{"compound": "monoclinic strontium gallate (SrGa2O4)", "space_group": "P2_1, monoclinic", "system": "V(Ga) center, at (0.29, 0.33, 0.81), Wyckoff 2a", "method": "HSE06 hybrid DFT", "E(+3/+2) - E_VBM [eV]": 0.81, "E_CBM - E(+3/+2) [eV]": 4.00, "E(+2/+1) - E_VBM [eV]": 1.35, "E_CBM - E(+2/+1) [eV]": 3.46, "E(+1/-1) - E_VBM [eV]": 1.85, "E_CBM - E(+1/-1) [eV]": 2.96}
{"compound": "cubic Ba2DySbO6", "space_group": "Fm-3m, cubic", "system": "F(O) center, under the most favorable growth conditions for the defect", "method": "r²SCAN with HSE06 band edges", "defect formation energy with E_F halfway between the VBM and CBM [eV]": 0.83}
{"compound": "monoclinic silver lanthanum tungstate (LaAgW2O8)", "space_group": "C2/m, monoclinic", "system": "(010) face, La termination above 2 O and W", "method": "r2SCAN meta-GGA", "La surface-atom displacement along the outward normal, referenced to the slab center [Å]": -0.57}
{"compound": "rhombohedral gallium(II) sulfide (GaS)", "space_group": "R-3m, rhombohedral", "system": "H(i) center", "method": "r²SCAN+rVV10 with HSE06 band edges", "E(+1/-1) - E_VBM [eV]": 1.17, "E_CBM - E(+1/-1) [eV]": 1.25}
{"compound": "orthorhombic C6H7BrO3", "space_group": "P2_12_12_1, orthorhombic", "system": "V(H) center, at (0.18, 0.22, 0.18), Wyckoff 4a", "method": "r²SCAN+rVV10 with HSE06 band edges", "remark": "further charges may be stable", "zero-phonon transition energy for hole capture by the q = -1 defect [eV]": 3.32, "lattice reorganization energy λ (h⁺ capture, initial q = -1) [eV]": 0.83, "mean energy of the phonons coupled to hole capture by a centre of charge -1 [meV]": 99, "classical hole capture barrier (q = -1) [eV]": 1.85, "peak emission energy E_em for hole capture at charge -1 (if radiative) [eV]": 2.49, "PL FWHM (300 K, hole capture, initial charge -1) [eV]": 0.69}
{"compound": "monoclinic Sr5Ge2N6", "space_group": "C2/c, monoclinic", "system": "O(N) center, site (0.06, 0.46, 0.37), multiplicity 8, Wyckoff letter f", "method": "HSE06 hybrid DFT", "E(+1/0) - E_VBM [eV]": 2.51, "E_CBM - E(+1/0) [eV]": 0.00}
{"compound": "tetragonal Co4Pt5", "space_group": "I4/mmm, tetragonal", "system": "dilute Ni solute", "method": "r2SCAN meta-GGA", "remark": "it replaces Co; with a chemical potential of -0.1 eV for the replaced atom", "enthalpy of solution from the pure element [eV]": -0.21}
{"compound": "tetragonal Al2SbAs(001)", "space_group": "I-42d, tetragonal", "system": "half a plane of Al termination above SbAs", "method": "r²SCAN+rVV10", "offset of the empty surface band minimum below the bulk CBM [eV]": 0.44, "scalar surface stress ½ Tr f (positive if tensile) [N/m]": 0.2}
{"compound": "orthorhombic MgBeO2(100)", "space_group": "Pna2_1, orthorhombic", "system": "MgO termination above Be", "method": "r2SCAN meta-GGA", "Mg surface-atom displacement along the outward normal, referenced to the slab center [Å]": -0.04, "O surface-atom displacement along the outward normal, referenced to the slab center [Å]": -0.08}
{"compound": "monoclinic hafnium oxide", "space_group": "P2_1/c, monoclinic", "system": "La(Hf)-W(Hf) pair", "method": "r2SCAN meta-GGA", "remark": "some electrons of La_Hf–W_Hf(-4) may be the host's own; some electrons of W_Hf(-3) may be the host's own", "E_bind (La(Hf) (q = -1) + W(Hf) (q = -3) -> (La(Hf)–W(Hf)) (q = -4), energy released on pairing) [eV]": 0.25}
{"compound": "B6O", "space_group": "R-3m", "system": "(0001) surface, ending in O over 3 B, from the bulk band edges", "method": "HSE06 hybrid DFT", "E_vac − E_CBM [eV]": 3.10}
{"compound": "diamond cubic Si", "space_group": "Fd-3m", "system": "interstitial N next to interstitial O", "method": "HSE06 hybrid DFT", "E(+1/-1) - E_VBM [eV]": 1.06, "E_CBM - E(+1/-1) [eV]": 0.08}